Simulation summary

nonpolar orthorhombic Pbcn polymorph of HfO2 at cation fractions of 6.25% Y and 6.25% Ta, -2% biaxial strain relative to the polar phase's (001) plane, lowest-energy orientation for this phase, one Hf28Y2Ta2O64 SQS cell
functional: r2SCAN+rVV10
remark: not checked against measurements
shortest pseudocubic lattice parameter: 4.929 Å
intermediate axis length of the pseudocubic unit cell: 5.134 Å
longest edge of the pseudocubic cell: 5.731 Å

t-phase Hf0.5Zr0.5O2 (space group P42/nmc) with 12.5 cation% La and 6.25 cation% Mo, zero stress, one Hf13Zr13La4Mo2O64 special quasirandom structure (SQS)
functional: HSE06
remark: not checked against measurements; the tetragonal cell is distorted, and is tetragonal only on average
shortest pseudocubic lattice parameter: 5.154 Å
intermediate axis length of the pseudocubic unit cell: 5.154 Å
longest edge of the pseudocubic cell: 5.333 Å

tetragonal P42/nmc Hf0.5Zr0.5O2 with Ho substituting 18.8% of the cation sites and charge-compensating vacancies on 4.69% of the O sites, zero stress, one Hf13Zr13Ho6O61 special quasirandom structure (SQS)
functional: GGA-PBEsol
remark: not checked against measurements; the tetragonal cell is distorted, and is tetragonal only on average; nearer to cubic than to tetragonal
shortest pseudocubic lattice parameter: 5.116 Å
intermediate axis length of the pseudocubic unit cell: 5.126 Å
longest edge of the pseudocubic cell: 5.126 Å

HfO2 in the antipolar Pbca phase with La substituting on 6.25% of cation sites and O-site vacancies on 1.56% (compensating) plus 1.56% (uncompensated) of O sites, zero stress, one Hf30La2O62 special quasirandom structure (SQS)
functional: r²SCAN
remark: not checked against measurements
shortest pseudocubic lattice parameter: 5.027 Å
intermediate axis length of the pseudocubic unit cell: 5.102 Å
longest edge of the pseudocubic cell: 5.257 Å